First-principles data

clean (100) surface of TiN, reaction C2H3O2* + H2O → AcOH + OH* at a full inhibitor layer of acetic acid (bound by AcOH → C2H3O2* + ½ H2; 5.6 per nm²), 1.78 nm² surface unit cell; optB88-vdW//r²SCAN+rVV10 (remark: r2SCAN+rVV10 missed its lab check on layers' densities and losses); energy change of reaction from isolated reactants to adsorbed products: 0.50 eV; ΔEr for non-interacting reactants going to non-interacting products: 1.52 eV; byproduct desorption energy, E_des: 1.02 eV
IrF* → Ir* + F* on B-precovered Ir(211) (16.4 B/nm²), 1.09 nm² surface supercell; RPBE//rev-vdW-DF2 (remark: this method puts whole depositions too far uphill; the surface itself rearranges; an adsorbed state may be short-lived); reaction energy E_rxn, non-interacting separate adsorbates: -0.86 eV
the reaction CH2CHCCH* → CHCHCCH* + H* on Ru(10-15); r²SCAN+rVV10//rev-vdW-DF2 (remark: not checked against measurements); reaction energy E_rxn, non-interacting separate adsorbates: -0.30 eV
the reaction Al(N(CH3)3)* → Al* + N(CH3)3* on Al-terminated RuAl(100); r²SCAN+rVV10//rev-vdW-DF2 (remark: this method puts whole depositions too far uphill); reaction energy E_rxn, non-interacting separate adsorbates: -0.50 eV
reaction H2* → 2 H* on Si-terminated C54-TiSi2(111); r²SCAN+rVV10//rev-vdW-DF2 (remark: not checked against measurements); reaction energy E_rxn, non-interacting separate adsorbates: -0.58 eV
the reaction WH2(Cp)* → WH(Cp)* + H* on W(110); optB88-vdW//rev-vdW-DF2 (remark: this method puts whole depositions too far uphill); reaction energy E_rxn, non-interacting separate adsorbates: -0.12 eV
the reaction AlH(CH2CHCH2)* → Al(CH2CHCH2)* + H* on Al/Rh-terminated RhAl(110); rev-vdW-DF2 (remark: this method puts whole depositions too far uphill); reaction energy E_rxn, non-interacting separate adsorbates: -0.08 eV
a-Si3N4 with 4.3 NH2/nm² and 4.3 NH/nm², reaction Ru(tmm)(CO)3 → Ru(tmm)(CO)2* + CO (Ru(tmm)(CO)3 = tricarbonyl(trimethylenemethane)ruthenium) at a full inhibitor layer of hexafluoroacetylacetone (enol) (bound by Hhfac + NH2* → C5HO2F6* + NH3; 1.7 per nm²), less one molecule per cell,, 1.16 nm² surface unit cell; rev-vdW-DF2//r²SCAN+rVV10 (remark: not checked against measurements; its edge-sharing tetrahedra may be unusually reactive; one patch of a glass that a learned potential made; the slab has a lower form); energy change of reaction from isolated reactants to adsorbed products: 0.64 eV; ΔEr for non-interacting reactants going to non-interacting products: 0.86 eV
clean Mo(110), reaction SiMe2(nBu)(NMe2) → SiMe2(nBu)* + NMe2* (SiMe2(nBu)(NMe2) = butyl(dimethylamino)dimethylsilane), 1.12 nm² surface unit cell; RPBE//r²SCAN+rVV10 (remark: not checked against measurements); reaction energy to the adsorbed products relative to the separated reactants (annealed surface): 0.22 eV
a-HfO2 slab with 6.7 surface OH per nm², reaction Ru(tmm)(CO)3 → Ru(tmm)(CO)2* + CO (Ru(tmm)(CO)3 = tricarbonyl(trimethylenemethane)ruthenium) at a full inhibitor layer of 3-hexyne (bound by hexyne + H* → C6H11*; 2.5 per nm²), 1.19 nm² surface unit cell; optB88-vdW//r²SCAN+rVV10 (remark: not checked against measurements; one patch of a glass that a learned potential made; the separated products may be too high); ΔEr for non-interacting reactants going to non-interacting products: 1.93 eV
amorphous WO3 surface bearing 4.1 OH groups per square nanometer, a model of the native oxide on W metal, reaction Ru(cymene)(chd) → Ru(cymene)* + chd (Ru(cymene)(chd) = (1,3-cyclohexadiene)(p-cymene)ruthenium), 1.46 nm² surface unit cell; HSE06-D3(BJ)//r²SCAN+rVV10 (remark: not checked against measurements; its electronic state is in doubt; one patch of a glass that a learned potential made); ΔEr for non-interacting reactants going to non-interacting products: 0.46 eV
the reaction CH2OH* → CHOH* + H* on Al/Ir-terminated IrAl(110); rev-vdW-DF2 (remark: not checked against measurements); reaction energy E_rxn, non-interacting separate adsorbates: -0.28 eV
elementary step CoCl2* + Si* → CoCl* + SiCl* on Co(0001); rev-vdW-DF2 (remark: this method puts whole depositions too far uphill); reaction energy E_rxn, non-interacting separate adsorbates: 0.14 eV
Si(111), with one F on each top Si atom, etch step (*Si)SiF3 + HCl(g) → *SiH + SiClF3(g) (HCl breaking the last Si-Si back bond; once the site has reacted with 2 F2), 1.15 nm² cell; HSE06-D3(BJ)//r²SCAN+rVV10 (remark: not checked against measurements; an adsorbed atom starts beneath the surface; may include the relief of strain in an etched pit; other bonds change too); energy of reaction from infinitely separated reactants to surface-bound products prior to desorption: -1.12 eV
SiI3OC(CH3)(CHC(CH3)(O))* → acac* + SiI3* on the Ru/Si-terminated (110) surface of CsCl-type RuSi, acac: acetylacetonate; r²SCAN+rVV10//rev-vdW-DF2 (remark: not checked against measurements; a lower, chelated state may have been missed); reaction energy E_rxn, non-interacting separate adsorbates: -1.16 eV
reaction of adsorbed Al(CH3)2 with adsorbed Ti(CH3)Cl3 to give adsorbed Al(CH3)2Cl and adsorbed Ti(CH3)Cl2 on Al-terminated γ-TiAl(110); RPBE//rev-vdW-DF2 (remark: this method puts whole depositions too far uphill; may include the slab's own magnetism); reaction energy E_rxn, non-interacting separate adsorbates: 0.00 eV
a-Al2O3 slab with 7.2 surface OH per nm², reaction Ru(C6H6)(chd) → Ru(C6H6)* + chd (with further changes of bonds; Ru(C6H6)(chd) = (benzene)(1,3-cyclohexadiene)ruthenium), 1.11 nm² surface unit cell; optB88-vdW//r²SCAN+rVV10 (remark: not checked against measurements; one patch of a glass that a learned potential made; other bonds change too; the slab has a lower form); energy change of reaction from isolated reactants to adsorbed products: -0.69 eV; ΔEr for non-interacting reactants going to non-interacting products: -0.03 eV; byproduct desorption energy, E_des: 0.65 eV
reaction COH* → OH* + C* on the Si-terminated tetragonal WSi2(112) surface; r²SCAN+rVV10//rev-vdW-DF2 (remark: not checked against measurements; the surface itself rearranges); reaction energy E_rxn, non-interacting separate adsorbates: -1.24 eV
otherwise clean Si(001)-2×1, with one C atom just under the site, reaction SiH2* → SiH* + H* (decomposition of an adsorbed fragment; the group's H moves to a surface Si atom that is two bonds from its site) bridging the two atoms of one dimer (Si and Si), 2.36 nm² cell; r²SCAN+rVV10 (remark: not checked against measurements); E_rxn: -0.51 eV
Langmuir–Hinshelwood step Si3H8* + F* → SiH3SiH2SiH2* + HF* on the Si termination of RhSi(011) (structure type MnP, lattice constants b < a < c); optB88-vdW//rev-vdW-DF2 (remark: not checked against measurements); reaction energy E_rxn, non-interacting separate adsorbates: 0.51 eV
reaction Ti(C6H6)* → Ti* + C6H6* on Si-terminated TiSi(210) (axes b < c < a); RPBE//rev-vdW-DF2 (remark: this method puts whole depositions too far uphill); reaction energy E_rxn, non-interacting separate adsorbates: 1.50 eV
the reaction CH3NCH2* → CH3NCH* + H* on Al-terminated Al3Ta(110); RPBE//rev-vdW-DF2 (remark: not checked against measurements); reaction energy E_rxn, non-interacting separate adsorbates: 0.31 eV
H-covered Si(001)-2×1, strained by −1.5% in its plane, reaction Ge (second layer) + Si (top layer) → Ge (top layer) + Si (second layer) (direct exchange between the top two layers; the two bonded atoms swap places directly, with no adatom or vacancy to help), surface cell area 2.29 nm²; HSE06-D3(BJ)//r²SCAN+rVV10 (remark: not checked against measurements); E_rxn: 0.09 eV
non-crystalline LaAlO3, reaction La-O + HF → La-F + H-O of one molecule with one La-O bond, attack at La in 7-fold O coordination, breaking a typical 2.59 Å bond to O, which has 1 Al and 3 La nearest neighbors and bond angles of 92°, 99° and 102° with that bond; PBE0-D3(BJ) on r²SCAN+rVV10 geometries (remark: the same calculation in r2SCAN+rVV10 missed its lab check on reaction energies; a learned potential made the glass; other bonds change too; the search is unsure in glasses with a metal; the molecule falls apart with no barrier); energy of reaction from the separated gas molecule and glass, negative when energetically favored: -0.53 eV
methylated amorphous SiO2 (a model of SiOCH), with 2.8 Si-CH3 and 1.4 OH per nm², reaction Ru(PhEt)(Et-chd) → Ru(PhEt)* + Et-chd (Ru(PhEt)(Et-chd) = (1-ethyl-1,4-cyclohexadiene)(ethylbenzene)ruthenium) at a full inhibitor layer of bis(dimethylamino)dimethylsilane (bound by SiMe2(NMe2)2 + H* → SiC4H12N* + C2H7N; 0.7 per nm²), 1.45 nm² cell; r²SCAN+rVV10 (remark: not checked against measurements; a spectator ligand has slipped on or left its metal; one patch of a glass that a learned potential made; the slab may have a lower form); ΔEr for non-interacting reactants going to non-interacting products: 3.29 eV
NH2NH(ads) → NHNH(ads) + H(ads) on HfN(100) with mixed Hf/N termination; optB88-vdW//rev-vdW-DF2 (remark: not checked against measurements; the program warned about an electronic state); reaction energy E_rxn, non-interacting separate adsorbates: -0.43 eV
Mo(CO)2(a) → Mo(CO)(a) + CO(a) at the Si-terminated MoSi2(112) surface, tetragonal polymorph; RPBE//rev-vdW-DF2 (remark: this method puts whole depositions too far uphill); reaction energy E_rxn, non-interacting separate adsorbates: 1.25 eV
conversion of adsorbed cyclo[CCHCHCHCH] into adsorbed CHCHCHCCH on the Si-terminated (011) face of IrSi (axis order b < a < c); rev-vdW-DF2 (remark: not checked against measurements); reaction energy E_rxn, non-interacting separate adsorbates: 0.16 eV
CF2C(O)O* dissociation to CFC(O)O* + F* at the (111) surface of copper; RPBE//rev-vdW-DF2 (remark: not checked against measurements); reaction energy E_rxn, non-interacting separate adsorbates: 0.15 eV
adsorbed-state dissociation Ni(CH3NC(CH3)NCH2)* → Ni* + CH3NC(CH3)NCH2* on NiAl(110) terminated by both Al and Ni; optB88-vdW//rev-vdW-DF2 (remark: this method puts whole depositions too far uphill); reaction energy E_rxn, non-interacting separate adsorbates: 0.09 eV
reaction Ti(CH3C(CH2)CH3)(N(CH3)2)2Cl* → Ti(N(CH3)2)2Cl* + CH3C(CH2)CH3* on Al-terminated Al3Ti(110); r²SCAN+rVV10//rev-vdW-DF2 (remark: this method puts whole depositions too far uphill); reaction energy E_rxn, non-interacting separate adsorbates: -0.38 eV
elementary step NH3(ads) + Cl(ads) → NH2(ads) + HCl(ads) on θ-CuAl2(001) with Al termination; RPBE//rev-vdW-DF2 (remark: not checked against measurements); reaction energy E_rxn, non-interacting separate adsorbates: 1.05 eV